PBEsol on rescaled r2SCAN geometries predicts that oxygen trapped by the tungsten vacancy in WN (tungsten mononitride) (space group #221) (remark: not checked against measurements; the lowest interstitial has a host atom off its site, which may take a high barrier to reach; in the undisturbed crystal it would dissolve less, bind to vacancies much more strongly and perhaps move faster) has a log10 of the vacancies per host atom needed to trap half of the O (100 °C) of -34.4, a log10 of the vacancies per host atom needed to trap half of the O (400 °C) of -19.3 and a log10 of the vacancies per host atom needed to trap half of the O (800 °C) of -12.3.